α-Al2O3 (R-3c, No. 167), iridium atom occupying an aluminum lattice site, charge -1, spin 1/2, about C1 symmetry, nucleus: O with 3 Al at 1.83 to 2.00 Å and 1 Ir at 2.08 Å, 2.08 Å from the atom with the most spin by r2SCAN on HSE06 geometries => ¹⁷O NQCC 2.81 MHz, atomic spin population (Voronoi partitioning) 0.007 electrons
HfO2 (Pca21), F on O's site next to Mg on Hf's site, charge 0, spin 1/2, on the O site with 3 Hf at a mean 2.10 Å, about C1 symmetry, nucleus: O with 2 Hf at 2.00 to 2.09 Å and 1 Mg at 2.16 Å, 2.62 Å from the atom with the most spin by r2SCAN on HSE06 geometries (remark: this charge is never the stable one; the electron may be partly the host's own) => ¹⁷O NQCC -1.12 MHz, atomic spin population (Voronoi partitioning) 0.078 electrons